Simulation summary

Q: What does r²SCAN-D4//ωB97X-D3(BJ) give for the gas-phase silylation reaction InCl3 + SiH2Cl2 → In(SiHCl2)Cl2 + HCl (remark: not checked against measurements)?
A: The activation enthalpy at 298 K (from separated reactants, singlet path) is 127.7 kJ/mol.

Task: estimate the RPBE result for a F_Ti center in TiSi2 [Cmcm] (remark: not checked against measurements; a host atom left its site as it relaxed).
Answer: formation energy relative to that of F's most stable site (extreme Ti-rich limit, where a native defect costs no energy) 2.56 eV, formation energy relative to that of F's most stable site (extreme Si-rich limit, where a native defect costs no energy) 0.00 eV and formation energy relative to that of F's most stable site (chemical potentials midway between their two extremes) 0.92 eV

Q: What does r²SCAN+rVV10 give for polar orthorhombic HfO2 (space group 29) with a cation-site Ti fraction of 9.38% (σ = 0, Hf29Ti3O64 SQS (one configuration), homogeneous P reversal through P4_2/nmc) (remark: not checked against measurements; the tetragonal structure is distorted)?
A: The switching barrier is 67.8 meV per formula unit, the energy of the reversed state relative to the start, with the dopants left in place is 2.8 meV per formula unit and the spontaneous polarization (half the charge switched along c) is 53.2 μC/cm².

Q: What does PBEsol ΔSCF on r²SCAN+rVV10 geometries give for a Si atom (bonded to N and 3 C; one of 2 alike) of intact adsorbed SiMe3(NHSiMe3) on pristine W(110) (adsorbate coverage of 0.88 per nm²) (remark: not checked against measurements; at best metastable, as a reacted form is lower)?
A: The core-level Si 2p3/2 binding-energy shift (relative to Si bonded to N and 3 C in gaseous SiMe3(NHSiMe3), after adding the adsorbate-free surface's work function) is 0.12 eV.

Q: What does PBE0-D3(BJ)//ωB97X-D3(BJ) give for the gas-phase dissociative electron attachment e⁻ + Pd(allyl)H → Pd(allyl)⁻ (rearranged) + H (remark: not checked against measurements)?
A: The thermochemical threshold energy at 0 K is 1.75 eV.

Task: estimate the scalar-relativistic PBE0 result for an isolated Se⁰–Y⁰ atom pair (ΔE = E_pair − ΣE_atom, lowest electronic state identified) (remark: not checked against measurements).
Answer: interaction energy (1.3 Å apart) 49.95 eV, interaction energy (1.4 Å apart) 33.18 eV, interaction energy (1.5 Å apart) 21.36 eV, interaction energy (1.6 Å apart) 12.77 eV, interaction energy (1.8 Å apart) 2.407 eV and interaction energy (2 Å apart) -2.466 eV

Task: estimate the DFT (r2SCAN) result for interstitial-type O defect near the boundary of non-crystalline Al2O3 on non-crystalline InGaZnO4 (on the a-InGaZnO4 side, 0.5 Å from interface 1, bonds: 1 O at charge +2, 2 Ga and 1 Zn at charge -2, Fermi level at the valence band maximum of a-InGaZnO4, chemical potential from O2 molecules) (remark: one site in one model; not checked against measurements).
Answer: formation energy (charge +2) 0.38 eV, formation energy (charge +1) 0.68 eV and formation energy (charge 0) 1.22 eV

Task: estimate the r²SCAN+rVV10 result for C2H6 on Si0.5Ge0.5(100)-(2×1):H, one H on every dimer atom (molecular adsorbate, areal density 0.82 nm⁻²) (remark: one random arrangement of the alloy).
Answer: net Bader charge on the adsorbate -0.02 e and vacuum level shift on adsorption -0.05 eV

Task: estimate the RPBE on rescaled r²SCAN geometries result for C_i diffusion in NiAl [Pm-3m] (remark: not checked against measurements).
Answer: migration barrier for diffusion in three dimensions (without zero-point energy) 0.38 eV and migration barrier for diffusion in three dimensions (with zero-point energy from r2SCAN) 0.34 eV

Q: What does ωB97X-D3(BJ) give for the gas-phase reaction SiCl3(CH2CH2CH3) + HOSiH2OSiH2OH → SiCl2(CH2CH2CH3)(OSiH2OSiH2OH) + HCl (second reactant: a molecular model of a pair of neighbouring silanols; surface modeled: silica)?
A: The Si-O distance (new bond in the first product) is 1.62 Å, the Si-O Mayer bond order (new bond in the first product) is 1.22, the Hirshfeld charge on the Si at the reaction site in the first product is 0.44 e, the H-Cl distance (new bond in the second product) is 1.28 Å and the H-Cl Mayer bond order (new bond in the second product) is 0.99.

Q: What does optB88-vdW//rev-vdW-DF2 give for bromine transfer from adsorbed SiBrCl to the Si-terminated HfSi(210) surface (b < c < a setting) to form adsorbed SiCl (remark: the same calculation in rev-vdW-DF2 missed its lab check)?
A: The activation barrier from the adsorbed reactant is 0.06 eV.

Task: estimate the hybrid DFT (HSE06) result for a missing Si atom close to the Si4O5N2/Si(001) heterointerface (1.8 Å into Si from interface 2, 4-fold Si-coordinated site) (remark: one site in one model).
Answer: net spin moment (charge state 0) 0.00 μB and shortest distance across the vacancy, Si-Si (charge state 0) 3.11 Å

Q: What does CCSD(T)//ωB97X-D3(BJ) give for the NH2⁻ + SnF fragmentation channel in DEA to gaseous SnF(NH2) (remark: not checked against measurements)?
A: The thermochemical threshold energy at 0 K is 2.65 eV.

Task: estimate the transition-state theory on ωB97M-V//PBE0-D3(BJ) result for the gas-phase reaction Co(acac)2 + HF → CoF(acac) + Hacac (acac: acetylacetonato) (remark: not checked against measurements; the saddle lies below the separated products; the barrier from the reactants' complex may be much higher).
Answer: log10 of the rate per molecule in s⁻¹ under 100 Pa of the co-reactant (200 °C) 1.3, log10 of the rate per molecule in s⁻¹ under 100 Pa of the co-reactant (300 °C) 2.8 and log10 of the rate per molecule in s⁻¹ under 100 Pa of the co-reactant (400 °C) 2.9

Q: What does rev-vdW-DF2 give for the SiF4 crystal (I-43m molecular crystal, 1 f.u. per primitive unit cell, hypothetical packing using the Ge analogue as template) (remark: this method missed its lab check on differences between like compounds; this functional's sublimation energies depend on the pseudopotentials)?
A: The static sublimation energy (no vibrations) is 31.0 kJ/mol, the sublimation enthalpy at 298 K is 26.2 kJ/mol, the energy to separate the crystal into unrelaxed molecules is 31.0 kJ/mol and the energy change of a free molecule on relaxing from its shape in the crystal is 0.0 kJ/mol.

Task: estimate the rev-vdW-DF2//r²SCAN+rVV10 result for HfCl4 adsorbed on GaN(0001), with OH on three in four of the top Ga atoms and H2O on the rest (coverage 0.95 per nm², intact) (remark: not checked against measurements; the slab has an unscreened polarization field; the surface is metastable, as it has a lower form; a bond of the surface opens).
Answer: adsorption energy (negative if bound) -1.80 eV